Simulation summary

With DFT (r2SCAN), we obtain for Ti5Ta (Cm, monoclinic) a magnetization M of 0.0 μ_B/atom.

With r2SCAN+rVV10, we obtain for NaTl5Cl6 (C2/m) an effective mass of electrons of 0.44 mₑ.

Calculations on Ca12Cu6In (Im-3, cubic) with DFT (r2SCAN) yield an E_f of -0.1 eV atom⁻¹.

Calculations on Heusler GdAu2In with DFT (r2SCAN) yield an average QTAIM atomic volume of Gd of 16.4 Å³, an average QTAIM atomic volume of Au of 24.8 Å³ and an average QTAIM atomic volume of In of 19.6 Å³.

Calculations on YCu10Zn2 (Fmmm, orthorhombic) with DFT (r2SCAN) yield an average QTAIM atomic volume of Y of 14.7 Å³, an average QTAIM atomic volume of Cu of 13.2 Å³ and an average QTAIM atomic volume of Zn of 12.7 Å³.

With DFT (r2SCAN), we obtain for Li2AgNp3S8 (R3m) a magnetization M of 0.6 μ_B/atom.

Calculations on Li2Sb (P-62c, hexagonal) with DFT (r2SCAN) yield a resistivity–mean free path product along the worst axis of 331 ×10⁻¹⁶ Ω m².

Calculations on TiVMoZn (P4mm, tetragonal) with DFT (r2SCAN) yield a bulk modulus B of 151 GPa.

With DFT (r2SCAN), we obtain for Dy2Pd2In (P4/mbm, tetragonal) a mean Bader effective charge QB of Dy of 1.56 e, a mean Bader effective charge QB of Pd of -1.32 e and a mean Bader effective charge QB of In of -0.49 e.

Calculations on VNi3Ga2 (P4/mmm, tetragonal) with DFT (r2SCAN) yield a V 3d PDOS at EF (states/eV/V atom) of 1.08, a Ni 3d PDOS at EF (states/eV/Ni atom) of 0.57, a Ga 4s PDOS at EF (states/eV/Ga atom) of 0.039 and a Ga 4p PDOS at EF (states/eV/Ga atom) of 0.21.

Calculations on YRhAs (Pnma, orthorhombic) with DFT (r2SCAN) yield an Y 4d electron count per atom (filled states) of 2.2, an EF-referenced center of mass of the occupied Y 4d partial DOS of -2.74 eV, a Rh 4d electron count per atom (filled states) of 8.4, an EF-referenced center of mass of the occupied Rh 4d partial DOS of -2.56 eV, an As 4s electron count per atom (filled states) of 1.5 and an EF-referenced center of mass of the occupied As 4s partial DOS of -11.83 eV.

Calculations on Rb2NaUCl8 (P2/m) with r2SCAN+U yield an electron density-of-states effective mass of 12 mₑ, an effective conduction band density of states (300 K) of 1e+21 per cm³, a ΔE to next CB (same spin) of 0.00 eV, an energy distance to the bottom of the conduction band of opposite spin of 0.45 eV, a hole mass of 13 mₑ and a hole DOS effective mass of 14 mₑ.

Calculations on Na3PaTi2Te6 (C2/m, monoclinic) with r2SCAN+rVV10 yield a plasma frequency of 0.28 eV, an RMS Fermi velocity of 1.16 ×10⁵ m/s, a ρ0 × λ of 816 ×10⁻¹⁶ Ω m², a minimum plasma frequency of 0.12 eV, a maximum plasma frequency of 0.41 eV and a best-axis ρλ of 459 ×10⁻¹⁶ Ω m².

With DFT (r2SCAN), we obtain for Yb2AlSbO6 (I4/m, tetragonal) a calculated E_gap with SO coupling of 0.00 eV.

Calculations on Pd2CuZn8 (P-1, triclinic) with DFT (r2SCAN) yield a nearest-neighbour Zn–Zn distance of 2.59 angstrom, a minimum copper–zinc bond distance d_min of 2.62 angstrom and a minimum palladium–zinc bond distance d_min of 2.64 angstrom.

Calculations on Zr2In3 (P4/m, tetragonal) with DFT (r2SCAN) yield an E_f of -0.4 eV atom⁻¹.

With DFT (r2SCAN), we obtain for Li4Pb3O8 (R-3m, rhombohedral) a calculated minimum direct energy gap of 1.58 eV and a calculated E_gap with SO coupling of 1.58 eV.

Calculations on BaMn3Ti18O38 (P-1, triclinic) with r2SCAN+U yield an electron density-of-states effective mass of 7.5 mₑ, an effective conduction band density of states (300 K) of 5.2e+20 per cm³, a ΔE to next CB (same spin) of 0.00 eV, an energy distance to the bottom of the conduction band of opposite spin of 0.11 eV, a hole mass of 11 mₑ and a hole DOS effective mass of 7.2 mₑ.

With DFT (r2SCAN), we obtain for Hf3NbRu2 (P4/mmm, tetragonal) an ε2^inter(3 eV) of 16 and an ε2^inter(5 eV) of 13.

With r2SCAN+rVV10, we obtain for Ba2PdZn (R3m, rhombohedral) a shear modulus of 7.0 GPa, a Young's modulus of 18.7 GPa, a Poisson ratio (ν) of 0.34, a crystallographic density Dx of 5.00 g/cm³, a bulk modulus B of 18.2 GPa and a universal elastic anisotropy index of 2.5.

Calculations on Ni3Pt (Pmmm) with DFT (r2SCAN) yield a shear modulus of 92.3 GPa, a Young's modulus of 243 GPa, a Poisson ratio (ν) of 0.32, a crystallographic density Dx of 12.9 g/cm³, a bulk modulus B of 223 GPa and a universal elastic anisotropy index of 0.60.

Calculations on Cu2MoO4(SeO3) (P21/c, monoclinic) with r2SCAN+rVV10 yield a hole DOS effective mass of 8.3 mₑ, an effective valence band density of states (300 K) of 6e+20 per cm³ and an E(VB) − E(VB−1) in the spin channel of the valence-band maximum of 0.02 eV.

Calculations on Pt6ZnSb (Fm-3m, cubic) with DFT (r2SCAN) yield an elastic stiffness C11 of 285 GPa, an elastic stiffness C12 of 194 GPa and an elastic stiffness C44 of 72.2 GPa.

With DFT (r2SCAN), we obtain for MnFe6Ge6 (P6/mmm) a magnetization M of 1.3 μ_B/atom.